First-principles data

1. CaSi7N10 (Pc), element: Ca: a learned potential, harmonic, on a structure that the potential relaxed and DFT didn't lowest optical phonon at Γ (negative if imaginary) by a learned potential 62 cm⁻¹, highest phonon at Γ without the LO shift by a learned potential 1189 cm⁻¹, lowest phonon among the waves that double the cell (negative if imaginary) by a learned potential -15 cm⁻¹, top of the phonon spectrum by a learned potential 1237 cm⁻¹
2. Bi3S4 (R-3m): optB86b-vdW density 6.84 g/cm³, energy above competing phases 80 meV/atom, states at Fermi level 0.35 per eV per atom
3. strontium hexafluorogermanate (R-3): BSE on r²SCAN linear dichroism of the F K edge 0.10 Mb, depth of the F K edge's first peak under the conduction band by the Bethe-Salpeter equation 3.6 eV
4. In2BiTe (R-3m): r2SCAN meta-GGA theoretical band gap 0.00 eV
5. Fe2P-type Pt2Ge (P-62m): r2SCAN meta-GGA magnetic moment 0.00 μB/atom
6. Ba4VN4 (P-1): r²SCAN+rVV10 bulk modulus 36 GPa
7. NbVCr (Imma), (001) surface: r2SCAN meta-GGA surface energy 3.03 J/m2
8. Ca3Sb2O (Cmcm): r²SCAN+rVV10 magnetic moment 0.00 μB/atom
9. InCrF6 (R-3): r²SCAN+U bulk modulus 30 GPa
10. Fe5Co4 (I4/mmm), (109) surface: r2SCAN meta-GGA work function 4.92 eV
11. lead(IV) sulfide (P-3m1): r²SCAN's bands fitted to HSE06's (with spin-orbit coupling) band gap of the bands used, in HSE06 with spin-orbit coupling 0.87 eV
12. CdI2-type zirconium ditelluride: r²SCAN+rVV10, for the best-conducting or the mean polarisation (remark: above a zero of ε1 at 0.40 eV that is too damped to count) energy of the lowest plasmon for the best-conducting or the mean polarisation 17.01 eV
13. AlTa2O6 (P4_2/mnm): HSE06 hybrid DFT theoretical band gap 1.47 eV
14. MgPd6Tl (Fm-3m): r2SCAN meta-GGA density 11.31 g/cm³, energy above competing phases 30 meV/atom, cohesive energy 3.88 eV/atom, states at Fermi level 0.89 per eV per atom
15. Tl2Cu2SnTe4 (Ibam): r2SCAN meta-GGA density 6.99 g/cm³, energy above competing phases 48 meV/atom, cohesive energy 2.91 eV/atom, states at Fermi level 0.21 per eV per atom
16. BaCa2O3 (P-3m1): r2SCAN meta-GGA bulk modulus 98 GPa